DFT results

According to r²SCAN, CaTi3N4 (R-3m) has a net moment of 0.0 μB per atom. According to r²SCAN, Nb3SbS6 (P-62m) has a net moment of 0.0 μB per atom. At the r²SCAN level, TaTlB2O6 (Pmn21) (remark: without LO-TO splitting) shows a top optical phonon of 1510 cm⁻¹. According to r²SCAN, Sn3TiSr8O16 (Immm) has a density-of-states mass of the electrons of 5.69 mₑ, an electron mass in the lightest direction of 1.38 mₑ, an electrons' distance to the next band at their edge of 0.24 eV, a density-of-states mass of the holes of 3.16 mₑ, a hole mass in the lightest direction of 1.06 mₑ and a hole mass in the heaviest direction of 3.19 mₑ. According to r²SCAN, ZnLi2GeO4 (I-4m2) (remark: or more) has a hole mass in the heaviest direction of 50 mₑ. According to phonons alone in r2SCAN, at 300 K, SnCuSc (P63mc) has a mean free path of electrons at 300 K in r2SCAN of 30.1 nm. According to HSE06, LiNbO3-type SnMgO3 has a net moment of 0.0 μB per atom. At the a learned potential, on a structure that the potential relaxed and DFT didn't level, CdBaSb (P-6m2) shows a volume by a learned potential, on a structure that it relaxed and DFT didn't of 32.54 Å³ per atom, a formation energy by a learned potential, on a structure that it relaxed and DFT didn't of -0.730 eV per atom and an energy above rivals by a learned potential, on a structure that it relaxed and DFT didn't of 132 meV per atom. According to r2SCAN+D4, Si2IBr (P3m1) has a distance from the holes' edge to the other spin's of 0.00 eV. At the r²SCAN level, Bi2Zn2LiNa (P-3m1) shows a volume of 24 Å³ per atom. At the r2SCAN+rVV10 level, YbCaN (P3m1) shows a volume of 22 Å³ per atom. According to PBEsol, KHg2-type Al2Sr has a logarithmic mean energy of the phonons that couple of 18.7 meV and a product of λ and the phonons' mean square energy of 98 meV².